Formula, System, Theory, Remark, Shortest bond from adsorbate Cl to surface Ga [Å], Shortest bond from adsorbate Zr to surface F [Å], Largest change in Zr-Cl bond length on adsorption [Å]
ZrCl4 on GaN(0001) carrying F at a 3:4 ratio to the top Ga atoms, "coverage 0.95 per nm², intact", r²SCAN+rVV10, the slab has an unscreened polarization field; a bond of the surface opens, 2.32, 2.09, 0.341